DFT results

According to r2SCAN+rVV10, a self-supporting (001)-cut sheet of tetragonal anatase (I41/amd) TiO2 made up of 4 layers of cations (clean slab) (remark: the same calculation in HSE06 missed its lab check; the k-mesh can miss a band edge) has an ionisation energy (from the bulk band edge, mean of both faces) of 7.24 eV.